Computed values

Q: What does TM give for Ti2SeS (P-6m2) (1 + 1 superlattice)?
A: The density of states within about 0.4 eV of the Fermi level is 0.311 states/eV per atom.

Task: estimate the HSE06 hybrid DFT result for Ti6MoFe (Pm-3).
Answer: density of states within about 0.4 eV of the Fermi level 1.329 states/eV per atom

Q: What does MS-PBEl give for GdCu2 (Imma)?
A: The density of states within about 0.4 eV of the Fermi level is 0.638 states/eV per atom, the spin polarisation near the Fermi level is 7.18 % and the largest spin moment on one atom is 6.952 μB.

Task: estimate the r2SCAN+SOC result for VSeS (No. 156) (3:3 superlattice).
Answer: density of states within about 0.4 eV of the Fermi level 0.537 states/eV per atom, largest spin moment on one atom 1.186 μB and largest orbital moment on one atom, in size 0.023 μB